First-principles data

An ordered monolayer of the carboxylic acid C12H24O2 (R-COOH → RCOO* + H*, R = undecyl, H* on a surface anion) on bare (101̄0)-oriented GaN surface (molecular coverage 3.04 nm⁻², 1 per periodic cell) was studied in BEEF-vdW on rev-vdW-DF2 geometries (remark: this kind of calculation missed its lab check; such changes were mostly too negative), where its change in work function on coating (the step in the vacuum level, with no band bending) equals -1.07 eV. the formation of MoOBr₄ and N₂ from MoBr₄ and N₂O by gas-phase O-atom transfer was studied in ωB97X-D3(BJ) (remark: spin-contaminated), where its activation entropy at 298 K and 1 bar (from separated reactants, singlet path) equals -144.1 J/(mol K) and its zero-point contribution to the activation enthalpy (from separated reactants, singlet path) equals -5.4 kJ/mol. the reaction SiCH3* → CH3* + Si* on Si-terminated TaSi2(10-12) precovered with 11.8 Si per nm² (slab area 1.53 × 10⁻¹⁴ cm² per cell) was studied in RPBE//rev-vdW-DF2 (remark: the barrier may be too high, as the path starts above the reactants' lowest state), where its energy of the transition state less that on the clean surface, both relative to the gas equals 0.71 eV. An In atom (bonded to 5 O; to 6 O without the defect; 2.47 Å from the defect) at an O vacancy holding two H (charge +2; as one H on metal and a hydroxyl; the missing O was bonded to 4 In; nearest metals In at 2.2 Å, In at 2.2 Å, In at 2.2 Å, In at 2.7 Å and In at 3.8 Å) in amorphous InGaO_x (In/Ga = 3/1) was studied in HSE06 on r2SCAN geometries (remark: such values missed their lab check, which had only other elements; a learned potential made the glass), where its quadrupole coupling C_Q of ¹¹⁵In equals -227 MHz. Within r2SCAN meta-GGA, an O atom (bonded to 1 Ga and 3 Zn; 3.95 Å from the defect) at interstitial H (charge -1; as H on metal; nearest metals Zn at 1.6 Å, Zn at 1.7 Å, Zn at 2.7 Å, Zn at 2.9 Å and Zn at 3.0 Å) in amorphous GaZnO_x (Ga/Zn = 1/5) (remark: not checked against measurements; a learned potential made the glass; usually not the lowest form at this charge; includes a lasting rearrangement of the glass; without the cell's charged background, about 0.2 eV higher per unit of positive charge; with the core hole its sign may differ) is found to have an initial-state O 1s binding-energy shift (relative to its element's mean in the defect-free film) of -0.57 eV and an initial-state O 1s binding-energy shift (relative to the same atom without the defect) of -0.44 eV. An O atom (bonded to 2 In and 1 Zn; 2.38 Å from the defect) at an O vacancy with one H 3.5 Å away (charge -1; as H on metal; the missing O was bonded to 3 In and 1 Zn; the metals nearest to the vacant site are In at 1.9 Å, In at 2.2 Å, In at 2.2 Å, In at 2.4 Å and Zn at 2.9 Å) in amorphous In-Ga-Zn oxide (In:Ga:Zn = 4:2:3) was studied in r2SCAN meta-GGA (remark: such values missed their lab check; a learned potential made the glass; it may ionize in a larger cell; metals trap two of the electrons, and in HSE06 such forms are almost never as stable as charge +1), where its quadrupole coupling C_Q of ¹⁷O equals 5.06 MHz and its field-gradient asymmetry η equals 0.69. zinc-blende-type GaN alloyed with Sr and Ge at cation fractions of 25% and 25%, respectively (fully relaxed, single Ga₂₄Sr₁₂Ge₁₂N₄₈ SQS) was studied in r2SCAN meta-GGA (remark: not checked against measurements), where its energy relative to the wurtzite phase equals 95.5 meV per formula unit. Within rev-vdW-DF2, an ordered monolayer of the phosphonic acid C12H27O3P (R-PO(OH)2 → RPO3H* + ½ H2, R = dodecyl) on bare Pt(111) (4.28 molecules per nm², 2 per cell) (remark: not checked against measurements) is found to have a reaction energy per molecule (from the uncoated surface and the gas, negative if favourable) of -1.69 eV, a reaction energy per area (from the uncoated surface and the gas, negative if favourable) of -7.3 eV/nm² and a work function of the uncoated surface of 5.99 eV.